WC run on Ga2YB3N6 in P3m1, No. 156 finished: harmonic mean of the directional hole effective masses = 0.588 mₑ
DFT (LDA) run on ZnSc2SiO6 in I4/m, No. 87 (remark: doubtful) finished: harmonic mean of the directional hole effective masses = 1.298 mₑ
r2SCAN+D4 run on lanthanum aluminate in Imma, No. 74 (remark: doubtful) finished: harmonic mean of the directional hole effective masses = 1.579 mₑ
vdW-DF run on Tl2TeI6 in Fm-3m (remark: doubtful) finished: harmonic mean of the directional hole effective masses = 0.872 mₑ
DFT-r2SCAN run on LaScO3 in I4/mcm finished: harmonic mean of the directional hole effective masses = 0.813 mₑ
LAK run on Ba2TiSnO6 in Pmm2, No. 25 (remark: doubtful) finished: harmonic mean of the directional hole effective masses = 1.138 mₑ
DFT-r2SCAN run on CaPbHf2O6 in P4/mmm (remark: doubtful) finished: harmonic mean of the directional hole effective masses = 1.910 mₑ
DFT-PBEsol run on cubic lithium antimonide finished: harmonic mean of the directional hole effective masses = 0.285 mₑ
DFT (LDA) run on Na3V6N11 in P4bm, No. 100 finished: harmonic mean of the directional hole effective masses = 1.686 mₑ
r2SCAN+rVV10 run on WMo3Te8 in Pmm2, No. 25, +1.6% biaxial strain in the (010) plane finished: harmonic mean of the directional hole effective masses = 1.194 mₑ
DFT-r2SCAN run on HfGeSi2O8 in Pmmm, No. 47 finished: harmonic mean of the directional hole effective masses = 1.691 mₑ
PBE+rVV10L run on Ge5Si11 in Pm, No. 6, +1% biaxial strain in the (001) plane, other dimensions held finished: harmonic mean of the directional hole effective masses = 0.164 mₑ